DFT results

r2SCAN on r2SCAN+rVV10 geometries predicts that a free-standing (111) film of 6 cation layers cut from polar orthorhombic (Pca21) HfO2 (polar axis c, 1×2 cell, with 2 × (OH⁻ added on the positive face and H⁺ added on the negative face), doped with 1 Si for Hf per 90 Å² cell, dopants in the outermost cation layer at the polarization's negative face) (remark: the same calculation in r2SCAN+rVV10 missed its lab check) has a segregation energy relative to the film center (negative = favorable) of -1.487 eV per Si.